Calculated properties

CsKBa2Sb2 (space group P-6m2); r2SCAN meta-GGA; volume 40.9 Å3/atom
Cs3K3Sb2 (space group R-3m); MACE-MPA-0 (machine-learned potential); volume 58.1 Å3/atom
monoclinic intermetallic Nb$_{2}$Mo$_{5}$W$_{5}$ (space group #13); CHGNet 0.3.0 (machine-learned potential); volume 16.4 Å3/atom
tetragonal intermetallic PdPt$_{2}$Al (space group #123); SevenNet-0 (machine-learned potential); volume 15.1 Å3/atom